At the PBE0-D3(BJ)//ωB97X-D3(BJ) level, the gas-phase dissociative ionization e⁻ + ZrCl4(NCMe) → ZrCl3(NCMe)⁺ + Cl + 2 e⁻ (NCMe: acetonitrile) (remark: not checked against measurements) shows a thermochemical threshold energy at 0 K of 10.47 eV.

According to transition-state theory on r2SCAN+rVV10, the reaction Mo(NtBu)2(NMe2)2 → Mo(NtBu)2(NMe2)* + NMe2* (Mo(NtBu)2(NMe2)2 = bis(tert-butylimido)bis(dimethylamido)molybdenum) at a full inhibitor layer of 3-hexyne (bound by hexyne → C6H9* + ½ H2; 2.8 per nm²), less one molecule per cell, on bare TiN(100) (1.78 nm² cell, gas at 10 Pa) (remark: not checked against measurements; a product has no bond to the surface, and might desorb; from a constrained structure, not a true saddle; the product can fall back, so it assumes a further step that takes 1 s; with estimated vibrations) has a log10 of the net rate per site in s⁻¹, ignoring competing reactions (150 °C) of -14.4, a log10 of the net rate per site in s⁻¹, ignoring competing reactions (250 °C) of -15.3 and a log10 of the net rate per site in s⁻¹, ignoring competing reactions (350 °C) of -15.9.